Computed values

Task: estimate the DFT-r2SCAN result for Cd5Te4Se(11-21) surface (space group P3m1, #156).
Answer: surface energy 0.28 J/m2